Simulation summary

* CN2Ta6 (P312, #149), +2.4% uniaxial deformation along [0001], cell otherwise fixed: LAK density of states within about 0.2 eV of the Fermi level 0.282 states/eV per atom
* GeRu2Si (P4/mmm, #123), (110) biaxial strain, ε∥ = +2%, ε⊥ = 0: revTPSS density of states within about 0.2 eV of the Fermi level 0.181 states/eV per atom
* IrMnTi2 (P4/mmm, #123): RPBE (remark: doubtful) density of states within about 0.2 eV of the Fermi level 0.213 states/eV per atom
* Fe2AsCl, sheet: GGA-PBE density of states within about 0.2 eV of the Fermi level 0.454 states/eV per atom, spin polarisation near the Fermi level 37.15 %, largest spin moment on one atom 2.309 μB
* GeSn (C2/m, #12): DFT-LDA density of states within about 0.2 eV of the Fermi level 0.433 states/eV per atom
* Ga3PdSr (Cmcm, #63), +3% uniaxial deformation along [100], cell otherwise fixed: DFT-LDA density of states within about 0.2 eV of the Fermi level 0.321 states/eV per atom
* CdCuO4Sn2 (P4mm, #99): rev-vdW-DF2 (remark: doubtful) density of states within about 0.2 eV of the Fermi level 0.119 states/eV per atom
* rock-salt silver fluoride, (001) biaxial strain, ε∥ = +2.25%, ε⊥ = 0: GGA-PBE (remark: doubtful) density of states within about 0.2 eV of the Fermi level 0.120 states/eV per atom
* NbTaTi2Si4 (Pmm2): GGA-PBE density of states within about 0.2 eV of the Fermi level 0.532 states/eV per atom
* AuSbSn2 (P-3m1, #164): r2SCAN+rVV10 density of states within about 0.2 eV of the Fermi level 0.445 states/eV per atom
* CN2Nb6 (P-3m1, #164), (0001) biaxial strain, ε∥ = -3%, ε⊥ = 0: AM05 (remark: doubtful: the average over energy may be far from the value at the Fermi level itself, and can even change the other way) density of states within about 0.2 eV of the Fermi level 0.427 states/eV per atom
* HfSi4Ti3 (Pm, #6), +2.4% uniaxial deformation along [001], cell otherwise fixed: GGA-PBEsol density of states within about 0.2 eV of the Fermi level 0.306 states/eV per atom, energy relative to the unstrained cell 5.884 meV/atom, uniaxial stress, positive in tension 5.328 GPa
* HgMg3 (Pm-3m, #221): GGA-PBEsol density of states within about 0.2 eV of the Fermi level 0.387 states/eV per atom, shear modulus (Hill average) 19.51 GPa, Young's modulus (Hill average) 51.40 GPa, elastic constant C11 63.46 GPa, elastic constant C12 38.68 GPa, elastic constant C44 26.45 GPa
* CuCo3 (P-6m2), +1.12% shear strain between [1-100] and [0001]: GGA-PBEsol density of states within about 0.2 eV of the Fermi level 1.032 states/eV per atom, mean Fermi velocity 2.754 10⁵ m/s, spin polarisation near the Fermi level -67.09 %, largest spin moment on one atom 1.654 μB, energy relative to the unstrained cell 0.295 meV/atom, shear stress 0.788 GPa
* CoFe7 (Immm, #71), -0.5% biaxial strain parallel to (001): GGA-PBEsol density of states within about 0.2 eV of the Fermi level 0.845 states/eV per atom, spin polarisation near the Fermi level 34.33 %, largest spin moment on one atom 2.500 μB, energy relative to the unstrained cell 0.705 meV/atom, mean in-plane stress, positive in tension -2.099 GPa
* HfSi2Zr (Cmmm, #65), fixed HfTiSi2 cell: GGA-PBEsol density of states within about 0.2 eV of the Fermi level 0.412 states/eV per atom, mean Fermi velocity 4.949 10⁵ m/s